With r²SCAN, we obtain for AlNbO4 (P2/c, no. 13) a lattice constant a of 4.543 Å, a lattice constant b of 5.451 Å and a lattice constant c of 4.867 Å.
Calculations on Ir substituting for Os in OsSbTe (P21/c) (1 in 16) with r²SCAN yield a lattice constant a of 6.668 Å, a lattice constant b of 6.558 Å, a lattice constant c of 6.731 Å, a mean distance from the doped site to its 6 nearest neighbours of 2.662 Å and a change in volume per atom of 0.331 %.
With r²SCAN, we obtain for P at the Se position (PSe) in Cd5Se2Te3 (Cm, no. 8) (1 in 6) a lattice constant a of 7.784 Å, a lattice constant b of 22.56 Å, a lattice constant c of 4.487 Å, a mean distance from the doped site to its 4 nearest neighbours of 2.509 Å and a change in volume per atom of -0.982 %.
Calculations on As at the Te position (AsTe) (next to 3 Sb) in a sheet of ScSbSe2Te (1 in 6) with r²SCAN yield a lattice constant a of 3.928 Å, a lattice constant b of 10.84 Å, a height between the outermost atoms of 7.085 Å, a mean distance from the doped site to its 3 nearest neighbours of 2.680 Å and a change in area per atom of -1.834 %.